LDA on r2SCAN+rVV10 geometries predicts that Ca_Ba at the 180° domain wall parallel to (100) in the tetragonal phase of BaTiO3 (biaxially clamped to SrTiO3 along a and b, defect charge state 0, located at (0, 0, 0) of the paraelectric parent cell, periodic wall area 65 Å² per defect) (remark: not checked against measurements; the defect partly reverses its neighbours) has a binding energy to the wall (positive if they attract) of 0.000 eV and a size of its energy difference between the two domains of 0.000 eV.
r2SCAN+rVV10 predicts that the reaction O-H* + Ru(cymene)(chd) → O-Ru(cymene)(chd·H)* (Ru(cymene)(chd) = (1,3-cyclohexadiene)(p-cymene)ruthenium) at a full inhibitor layer of (dimethylamino)trimethylsilane (bound by SiMe3(NMe2) + H* → SiC3H9* + C2H7N; 2.8 per nm²), less one molecule per cell, on amorphous SiO2 surface bearing 4.1 OH groups per nm² (1.45 nm² surface unit cell) (remark: an unconfirmed saddle; one patch of a glass that a learned potential made; the slab has a lower form) has a Bader charge of the reacting O atom at the transition state of -1.58 e, a Bader charge of the reacting H atom at the transition state of 0.07 e, a Bader charge of the reacting Ru atom at the transition state of 0.82 e and a Bader charge of the reacting C atom at the transition state of -0.01 e.
r2SCAN-D4//PBE0-D3(BJ) predicts that the gas-phase reaction InMe2(Me-amd) → InMe2 + Me-amd (Me-amd: N,N'-dimethylacetamidinato) (remark: not checked against measurements) has a bond dissociation enthalpy at 298 K of 328.7 kJ/mol.
rev-vdW-DF2 with spin-orbit coupling predicts that the HfSe2/In2S3 heterobilayer with polar α-In2Se3-type In2S3 ((1×1)/(1×1) heterostructure, polar layer lattice-matched by strain and polarized away from the HfSe2 on its six-coordinate side) (remark: not checked against measurements; rough, as the gap is nearly or fully closed) has a valence band maximum relative to the vacuum above (at Γ) of -5.486 eV, a share of the valence band maximum on layer 1 from the bottom of 90 %, a share of the valence band maximum on layer 2 from the bottom of 10 %, a conduction band minimum relative to the vacuum above (at Γ) of -5.483 eV, a share of the conduction band minimum on layer 1 from the bottom of 0.00 % and a share of the conduction band minimum on layer 2 from the bottom of 100 %.
harmonic transition-state theory on rev-vdW-DF2 gives the reaction AlH2(Me-amd)* → AlH(Me-amd)* + H* on Al/Ir-terminated IrAl(110) (Me-amd: N,N'-dimethylacetamidinate) (remark: this method missed its lab check on barriers; a bond is so stretched that an adsorbate may be little more than its pieces) a log10 of the forward rate constant in s⁻¹ (200 °C) of 12.1, a log10 of the forward rate constant in s⁻¹ (300 °C) of 12.3, a log10 of the forward rate constant in s⁻¹ (400 °C) of 12.5 and a log10 of the backward rate constant in s⁻¹ (300 °C, per site at unit coverages) of 10.3.
hybrid DFT (HSE06) predicts that Mn_i in baddeleyite-type HfO2 (remark: a lower state may be missing; less sure for a partly filled d or f shell; a charge may not be stable; the host's gap may be too narrow; this method missed its lab check) has a transition level above valence band (+1/0) of 4.96 eV, a transition level below conduction band (+1/0) of 0.73 eV, a transition level above valence band (0/-1) of 5.07 eV and a transition level below conduction band (0/-1) of 0.62 eV.
r2SCAN+rVV10 predicts that an isolated slab with 5 metal-atom layers built from bulk non-polar Pbcn ZrO2 in the (001) orientation (hkl relative to a 5.0 Å × 5.6 Å × 5.2 Å cell, unpassivated) (remark: this method missed its lab check; the Pbcn crystal isn't quite a minimum) has a change from the bulk in the spacing between cation layers 1 and 2 (counted from the face with the higher vacuum level) of -12.2 %, a change from the bulk in the spacing between cation layers 2 and 3 (counted from the face with the higher vacuum level) of 6.4 %, a change from the bulk in the spacing between cation layers 3 and 4 (counted from the face with the higher vacuum level) of -6.1 % and a change from the bulk in the spacing between cation layers 4 and 5 (counted from the face with the higher vacuum level) of 2.0 %.
r2SCAN+rVV10 predicts that the reaction Mo(PhEt)2 → C16H19Mo* + H* (by C-H scission; Mo(PhEt)2 = bis(ethylbenzene)molybdenum) at a full inhibitor layer of bis(dimethylamino)dimethylsilane (bound by SiMe2(NMe2)2 → SiC6H17N2* + ½ H2; 2.0 per nm²) on bare Mo(110) (1.54 nm² cell) (remark: the inhibitors move aside, over an unknown barrier) has a Bader charge of the reacting C atom at the transition state of -0.21 e and a Bader charge of the reacting H atom at the transition state of -0.20 e.
r2SCAN ΔSCF on r2SCAN+rVV10 geometries predicts that an I atom (in H2ISi; bonded to Si, and to Si of the surface) of reacted SiH2I2 (split into H2ISi (on Si) and I (on Si)) on bare Si(100), with buckled dimers (p(2×2)) (coverage 0.85 per nm²) (remark: its lab check passed, but had no case like this; other products may be lower) has a core-level I 3d5/2 binding energy (from the vacuum level of the adsorbate-free surface, calibrated to one measured line) of 625.83 eV.
DFT (r2SCAN) gives an added Cu atom in a-Zn2SiO4 (mean over the most stable site of each cell) (remark: not checked against measurements; a learned potential made the glass; a charge between them is left out, as it didn't stay on the guest) a transition level above valence band (+1/-1) of 2.54 eV.
PBE0-D3(BJ)/SMD//B3LYP-D4 gives the aqueous reaction in which the HO2⁻ anion oxidizes the germanium–silicon bond of the SiGe model cluster GeH(SiH3)2-SiH3 (stepwise oxidation mechanism, 3 additional explicit waters, etchant concentration 1 mol/L) (remark: this method missed its lab check; no saddle was found, so a constrained structure stands in for it) a Gibbs energy of the second transition state relative to the separated reactants (Ge-Si breaks, 25 °C) of 25.3 kJ/mol.
ωB97M-V/SMD//B3LYP-D4 gives aqueous Ga-As scission with HF as the etching species (Ga(OH)2(H2O)-AsH2 cluster for GaAs) (1 M etchant, 3 more waters treated explicitly, bond from the metal to the incoming group forms first) (remark: this method missed its lab check; includes the metal's uptake of water; the metal may hold too few waters) a Gibbs energy of the product complex relative to the separated reactants (25 °C) of -11.9 kJ/mol.